{"formula": "europium dicarbide (EuC₂)", "sg": "#139", "case": "(100) slab, d_slab = 3.8 Å", "xc": "SCAN+rVV10", "remark": "doubtful: it includes the strain energy of another functional's geometry", "surface energy per unit area [J/m^2]": 1.05}